Computed values

amorphous InGaZnO_x (In/Ga/Zn molar ratio 5/1/6), O atom (bonded to 2 In and 2 Zn at 2.01 to 2.18 Å), defect-free, quenched sample 7
functional: LAK on r2SCAN geometries
remark: such values missed their lab check; a learned potential made the glass
C_Q (e²qQ/h) of ¹⁷O: -2.28 MHz

cubic Y2O3 (Ia-3), Al(Y)-Vac(O) pair, charge +1, C1 symmetry
functional: RPBE at r2SCAN's lattice
interatomic distance d_Al–O from the defect Al, averaged over 4 adjacent O atoms: 1.871 angstrom

the aqueous cleavage of the Si-Si bond of Si(OH)3-SiH2SiH3 (a cluster model of silicon) by HF2⁻, 3 further explicit waters, etchant at 1 mol/L, associative path
functional: ωB97M-V/SMD//B3LYP-D4
remark: this method missed its lab check
gas-phase electronic term ΔE‡_gas of the Gibbs energy of activation at 25 °C: -85.4 kJ/mol
solvation part of ΔG_act (continuum model, T = 25 °C): 70.1 kJ/mol
ZPE correction to the activation free energy at 25 °C: 13.6 kJ/mol
thermal enthalpy contribution to the Gibbs free energy of activation at 25 °C: -0.9 kJ/mol
entropic contribution (−TΔS‡) to the Gibbs free energy of activation at 25 °C: 54.0 kJ/mol

V_O filled by one H in amorphous In-Ge-O, In:Ge = 5:1
functional: HISS
remark: a learned potential made the glass; not checked against measurements; some of its traps are shallow in r2SCAN, and may ionise in a larger cell
SD of the (+1/-1) CTL over sites: 0.45 eV
standard deviation over sites of the transition level ε(+1/-1), including any exothermic hop at each charge: 0.38 eV